Simulation summary

When MgIn2GeN4 (I-42m) is calculated with r2SCAN+D3(BJ)-ATM, the mean atomic volume is 13.5 Å^3/atom. When Ca2Mg3Pd (R-3m) is calculated with WC, the mean atomic volume is 24.0 Å^3/atom. We ran PET-MAD-S 1.6 (machine-learned potential) on ordered Ga0.25Al0.25In0.5As (P2/m) and found that its mean atomic volume is 21.5 Å^3/atom. We ran B1WC on GaAlNP (P3m1) (at 1.5 GPa) and found that its mean atomic volume is 15.0 Å^3/atom.